DFT results

Zn vacancy near the interface of amorphous Al2O3 on amorphous InGaZn4O7, 2.4 Å into the a-InGaZn4O7 from interface 1 by r2SCAN meta-GGA (remark: one site in one model; one charge is only metastable; the glass itself may hold the carrier; includes a wider rearrangement of the stack; the same calculation in HSE06 missed its lab check) -> ε(0/-2) − E_VBM, a-InGaZn4O7 -0.25 eV
oxygen vacancy near the a-HfO2/a-InGaZn4O7 interface, site in the amorphous InGaZn4O7 film, 2.9 Å off interface 2, bonds to 1 gallium and 3 zinc by HSE06 hybrid DFT (remark: one site in one model; one charge is only metastable; the glass itself may hold the carrier; a lower structure may be missing; this method missed its lab check) -> ε(+2/+1) − E_VBM, a-InGaZn4O7 3.23 eV, thermodynamic transition level (+2/+1), energy below the conduction band minimum of amorphous InGaZn4O7 -0.76 eV, ε(+2/+1) − E_VBM, a-HfO2 3.26 eV, thermodynamic transition level (+2/+1), energy below the conduction band minimum of amorphous HfO2 2.29 eV, ε(+2/0) − E_VBM, a-InGaZn4O7 3.01 eV, thermodynamic transition level (+2/0), energy below the conduction band minimum of amorphous InGaZn4O7 -0.53 eV